Simulation summary

rev-vdW-DF2 gives atomic iodine adsorbed on iridium (111) with fluorine preadsorbed at 13.6 atoms/nm² (1.03 nm² surface supercell) (remark: this method missed its lab check on clean surfaces) a ΔE_ads (negative for stable adsorption) of -2.82 eV and a weakening of adsorption relative to the clean surface (positive if weaker) of 0.31 eV. HSE06 hybrid DFT predicts that an O vacancy with added F near the interface of Si4O5N2 on Si(001) (4.7 Å into the amorphous Si4O5N2 from interface 1) (remark: one site in one model; not checked against measurements) has an E_bind(F) referenced to F interstitial 4.7 Å deep in a-Si4O5N2, EF = (EV + EC)/2 of Si, positive for binding of 2.28 eV. DFT (PBEsol) predicts that Sn on Ga's site next to a vacancy of Ga in zinc-blende GaP (F-43m) (in the lowest form on its migration path) (remark: a rival form or path lies close; not checked against measurements) has a V_rel (q = -2, EF = VBM) of -8.6 Å³ and a charge-state -2 relaxation volume, Fermi level pinned to the conduction band edge of -1.8 Å³. HSE06 on r2SCAN geometries gives vanadium interstitial at the 30° Shockley partial in Si (#227) (Burgers vector 1/6⟨112⟩, line along ⟨110⟩, glide plane (111), core structure: glide set, with its core atoms paired along the line, one defect per 15.4 Å of line) (remark: the same calculation in r2SCAN missed its lab check) a defect–dislocation interaction energy at defect charge q = +1, with attraction counted as positive of 0.25 eV, a defect–dislocation interaction energy at defect charge q = +2, with attraction counted as positive of 0.15 eV and a defect–dislocation interaction energy at defect charge q = 0, with attraction counted as positive of 0.25 eV. r2SCAN+rVV10//rev-vdW-DF2 gives N2H4* → NH2NH* + H* on Cp-precovered Ru(10-15) (1.8 Cp/nm²) (1.69 nm² surface supercell) (remark: the same calculation in rev-vdW-DF2 missed its lab check on clean surfaces' barriers; any barrier to entering the layer is left out) an Ea,app (from the gas-phase reactant) of -1.21 eV. ωB97M-V/SMD//B3LYP-D4 predicts that the SiF3-OSi(OH)3 cluster model of SiO2 at the third transition state of silicon–oxygen bond scission by HF2⁻ in water (2 further explicit waters, etchant at 1 mol/L, associative path; at this point: H transfer) has a Wiberg bond index (WBI) for the Si-O bond to the departing group of 0.44, a partial charge on the central Si from IAO population analysis of 2.00 e and a q_IAO(leaving O) of -0.94 e. HSE06 on r2SCAN geometries predicts that an O atom (bonded to 1 In, 2 Ga and 1 Zn; 2.81 Å from the defect) at an O vacancy holding one H (charge -1; as H on metal; the missing O was bonded to 1 In, 1 Ga and 1 Zn; nearest metals Ga at 1.7 Å, Zn at 1.7 Å, In at 2.4 Å, Ga at 2.6 Å and In at 2.9 Å) in non-crystalline InGaZnO4 (remark: such values missed their lab check; a learned potential made the glass; it may ionize in a larger cell; metals trap two of the electrons, and in HSE06 such forms are almost never as stable as charge +1; the sign means little, as η is near 1) has a ¹⁷O NMR quadrupolar coupling parameter C_Q of 3.48 MHz. r2SCAN meta-GGA gives an O atom (bonded to 4 In; 2.58 Å from the defect) at an O vacancy holding one H (charge +1; as H on metal; the missing O was bonded to 4 In; nearest metals In at 2.1 Å, In at 2.2 Å, In at 2.3 Å, In at 2.8 Å and In at 3.8 Å) in amorphous multicomponent oxide with In, Ga and Zn cations in a mole ratio of 4:1:1 (remark: such values missed their lab check; a learned potential made the glass) a ¹⁷O NMR quadrupolar coupling parameter C_Q of 0.96 MHz and a ηQ of 0.55. r2SCAN meta-GGA gives vacancy-mediated migration of Co in ScAl (#221) (replacing aluminum, with an aluminum-site vacancy as its partner) (remark: this method missed its lab check; the whole cell distorts, so it may depend on the cell's size; an upper bound) a Q at fixed vacancy concentration of 2.84 eV. HISS gives vanadium (V, which isn't a vacancy) on Ti's site in anatase TiO2 (I41/amd) (net spin 1 μB at charge +2 and 0 μB at charge +1) (remark: the same atoms are lower as another defect; the host also self-traps holes; such values missed their lab check) a vertical photoionisation energy for hole release from charge state +2 of 2.89 eV. HSE06 + one-dimensional multiphonon theory gives the Ge–vacancy complex (GeAl–VN) in 2H-AlN (net spin moment: 0 μB for charge +2, 1 μB for charge +1) (remark: from an extrapolated curve; other routes probably dominate; such values missed their lab check badly, and real capture can be far faster) an electron capture cross section by direct multiphonon emission at 300 K for the defect in charge state +2 of 1.2e-19 cm², an electron capture cross section by direct multiphonon emission at 150 K for the defect in charge state +2 of 3.4e-20 cm², an electron capture cross section by direct multiphonon emission at 450 K for the defect in charge state +2 of 5.5e-19 cm², an electron trapping coefficient at 300 K via direct multiphonon emission, trap charge state +2 prior to capture of 2.6e-12 cm³/s and an apparent activation energy for thermally activated electron capture, from σn(T) near 300 K, capture at charge +2 of 0.08 eV. r2SCAN with semicore states gives a Zn atom (bonded to 4 O at 1.91 to 2.33 Å) in amorphous multicomponent oxide with In, Ga and Zn cations in a mole ratio of 1:3:6 (defect-free, melt-quenched sample 7) (remark: such values missed their lab check; a learned potential made the glass) a C_Q(⁶⁷Zn) of 34.1 MHz.